First-principles data

Crystal, System, Theory, Remark, Result
Ru growth on Ru(0001) by thermal ALD with alternating pulses of Ru(acac)2(CO)2 and H2O, "doses: 10 Pa for 2 s then 100 Pa for 10 s, with 5 s purges, acac: acetylacetonate", a mean-field microkinetic model on rev-vdW-DF2 (worse than guessing on published processes), "this model missed its lab check; the model has no sink for the precursor's carbon, so any that stays limits growth; self-limited growth", net number of Ru atoms deposited per unit area per cycle at 300 °C 2.0 atoms/nm²; net number of Ru atoms deposited per unit area per cycle at 400 °C 2.5 atoms/nm²
"Ru3(CO)12–purge–SiH2I2–purge sequence for thermal atomic layer deposition of RuSi on RuSi(110) (CsCl prototype, Ru/Si surface termination)", "doses: 10 Pa for 2 s then 100 Pa for 10 s, with 5 s purges", a mean-field microkinetic model on optB88-vdW//rev-vdW-DF2 (worse than guessing on published processes), "this model missed its lab check; growth from the precursor alone may be false; the model has no sink for the precursor's carbon, so any that stays limits growth; some by-products' volatility is assumed; unlimited, CVD-like growth from an endless supply of gas, off the film's composition, with solid SiC favoured", net number of Ru atoms deposited per unit area per cycle at 100 °C 1.1 atoms/nm²; net number of Si atoms deposited per unit area per cycle at 100 °C 1.7 atoms/nm²